DFT results

CdSn3Te4 (space group P4/mmm), (110) surface, 15.5 Å film
functional: r²SCAN+SOC
calculated VBM–CBM gap: 0.00 eV
experimental value: CdSn3Te4 (rock salt, Fm-3m): optical gap 0.8 eV (film, direct, optical transmittance)

ordered PbSnS0.5Se1.5 (space group P4mm, #99), (110) face, 11.9 Å film
functional: sX-LDA
calculated VBM–CBM gap: 0.85 eV

Zn3Fe4, (001)-oriented film, about 10 Å thick ({100} on the underlying cubic axes), with Hg for the outermost Zn
functional: PBEsol+SOC
calculated VBM–CBM gap: 0.00 eV

CdCu2GeS3Se (space group Cm, #8), (010) face, 7.8 Å film
functional: hybrid DFT (HSE06)
calculated VBM–CBM gap: 2.36 eV

WZr2Hf3Si6C12 (space group P31m, #157)
functional: hybrid DFT (HSE06)
calculated VBM–CBM gap: 0.00 eV

Co2IrHf2, (100)-oriented film, about 10 Å thick (on the ordered crystal's own axes)
functional: HSEsol
calculated VBM–CBM gap: 0.00 eV

Zr2Co3Al (space group P63/mmc), (10-10) surface, 13.1 Å film
functional: DFT (LDA)
calculated VBM–CBM gap: 0.00 eV

Pt3Pd2Cu (space group P-3m1), (10-10) surface, 9.4 Å film
functional: DFT (LDA)
calculated VBM–CBM gap: 0.00 eV

Y3Si (space group Pnma, #62), (010) face, 4.5 Å film
functional: hybrid DFT (HSE06)
calculated VBM–CBM gap: 0.00 eV

BiAgMg (space group F-43m, #216), (110) face, 16.4 Å film
functional: DFT (LDA)
calculated VBM–CBM gap: 0.00 eV

V2MoMn, (110) film, about 8 Å thick, with Hf for the outermost Mn
functional: DFT-PBEsol
calculated VBM–CBM gap: 0.00 eV

Z phase (CrNbN), (101) face, 8.3 Å film
functional: hybrid DFT (HSE06)
calculated VBM–CBM gap: 0.00 eV

Ta2CrRu3 (space group R-3m)
functional: DFT (r2SCAN)
calculated VBM–CBM gap: 0.00 eV

Co3Zn2Ge2 (space group R-3m), (0001) surface, 6.4 Å film
functional: hybrid DFT (HSE06)
calculated VBM–CBM gap: 0.00 eV

HgK2Cl4 (space group C2/m, #12), (010) face, 4.2 Å film
functional: DFT (r2SCAN)
calculated VBM–CBM gap: 3.88 eV

Zr2Y3CaN6 (space group C2/m, #12)
functional: HSE12s
calculated VBM–CBM gap: 0.00 eV

ordered PbS0.8Se0.2 (space group I4/m, #87), (100) face, 9.4 Å film
functional: DFT (r2SCAN)
calculated VBM–CBM gap: 1.38 eV

GaV5Ge2 (space group I4/mcm, #140), (101) face, 6.4 Å film
functional: DFT-PBEsol
calculated VBM–CBM gap: 0.00 eV

BiCoZr3 (space group P21/m, #11), (010) face, 7.9 Å film
functional: hybrid DFT (HSE06)
calculated VBM–CBM gap: 0.00 eV

TiFe2Al5 (space group I4/mmm), (100) surface, 9.8 Å film
functional: r²SCAN+rVV10
calculated VBM–CBM gap: 0.00 eV

PtTiSi2 (space group Pmn21, #31), (010) face, 16.7 Å film
functional: r²SCAN+SOC
calculated VBM–CBM gap: 0.00 eV

Ca2W2N5 (space group C2/m), (001) surface, 22.8 Å film
functional: optB88-vdW
calculated VBM–CBM gap: 0.00 eV

Ti8Co7Ir (space group I4/mmm)
functional: PBEsol+DMFT
calculated VBM–CBM gap: 0.00 eV

CdAt2 (space group R-3m, #166)
functional: rVV10
calculated VBM–CBM gap: 0.93 eV

Cd9Y2Ce (space group Immm, #71)
functional: DFT (r2SCAN)
calculated VBM–CBM gap: 0.00 eV

Rh6VMg5 (space group Cmmm, #65), (010) face, 19.4 Å film
functional: rev-vdW-DF2
calculated VBM–CBM gap: 0.00 eV

PtK2RbO4 (space group I-4m2, #119), (100) face, 9.5 Å film
functional: DFT (r2SCAN)
calculated VBM–CBM gap: 0.00 eV

ZrNa2Se3 (space group C2/m, #12), (010) face, 17.9 Å film
functional: vdW-DF-cx
calculated VBM–CBM gap: 1.06 eV

AuAgPd2Sb8 (space group I4/mmm, #139)
functional: hybrid DFT (HSE06)
calculated VBM–CBM gap: 0.00 eV

TiRb2F5 (space group Immm, #71), (010) face, 15.8 Å film
functional: DFT-PBEsol
calculated VBM–CBM gap: 0.00 eV

Ta3HfSiGe (space group C2, #5)
functional: r²SCAN-L
calculated VBM–CBM gap: 0.00 eV

Bi2AuF12 (space group P-1, #2), freestanding sheet, 1 layer
functional: HSE06+D3(BJ)
calculated VBM–CBM gap: 0.00 eV